Within r2SCAN meta-GGA, Au6NiBa2Ge [R-3m] is found to have a states at Fermi level with spin-orbit coupling of 0.38 per eV per atom.
Within r2SCAN meta-GGA, GaPtMg6 [I4/mmm] is found to have a states at Fermi level with spin-orbit coupling of 0.29 per eV per atom.
Pt9NbY2 [P4/mmm] was studied in r2SCAN meta-GGA, where its states at Fermi level with spin-orbit coupling equals 0.31 per eV per atom and its cohesive energy with spin-orbit coupling equals 5.99 eV/atom.
Zn2Hf8C3N3 [P-3m1] was studied in r2SCAN meta-GGA, where its states at Fermi level with spin-orbit coupling equals 0.29 per eV per atom and its cohesive energy with spin-orbit coupling equals 6.68 eV/atom.